First-principles data

| Compound | Symmetry | Case | Theory | Remark | Result |
|---|---|---|---|---|---|
| ordered ZnGe0.5Si0.5N2 | #4 | - | HSE06 | - | theoretical minimum direct band gap 4.13 eV; theoretical SOC-corrected band gap 4.13 eV |
| VCoSi | #62 | - | r2SCAN | - | net spin moment 0.00 μB per atom |
| TiPd2Al3 | #164 | - | r2SCAN | - | ρ 6.29 g cm⁻³; formation energy ΔE_cp relative to the most competing phases 96 meV atom⁻¹; cohesive energy (E_coh) 4.62 eV/atom; density of states at the Fermi level 0.37 per eV per atom |
| TlCrO3 | Pnma | (010) surface | r2SCAN | may be polar | surface energy σ 1.00 J m⁻² |
| Ag2MnF6 | #147 | (0001)-oriented surface | r²SCAN+U | - | VBM depth below vacuum 7.08 eV |
| Ta2Cr2C3 | #166 | - | r2SCAN | - | net spin moment 0.00 μB per atom |
| Si2BP | #9 | - | r²SCAN+rVV10 | - | ρ 2.66 g cm⁻³; formation energy ΔE_cp relative to the most competing phases 118 meV atom⁻¹; cohesive energy (E_coh) 5.00 eV/atom |
| HfNb6Mo2 | #12 | - | r2SCAN | - | net spin moment 0.00 μB per atom |